{"formula": "α-cristobalite SiO2(101) with 4.9 Q3 silanols (single Si-OH) per nm²", "case": "reaction O-VCl3* + H2O + H2O → O-VCl2(OH)* + HCl + H2O (co-reactant's ligand exchange; following O-H* + VCl4 → O-VCl3* + HCl; the grafted V is bonded to one O and one OH of the surface), surface cell area 1.63 nm²", "xc": "r2SCAN+rVV10", "d(H–O) at the TS (bond formed) [Å]": 1.02, "d(H–Cl) at the TS (bond formed) [Å]": 1.44, "d(V–O) at the TS (bond formed) [Å]": 1.84, "TS bond length of the shorter of the two O–H bonds that are cleaved [Å]": 1.38, "TS bond length of the longer of the two O–H bonds that are cleaved [Å]": 1.52, "R(V-Cl) in the transition-state geometry, bond broken [Å]": 2.58}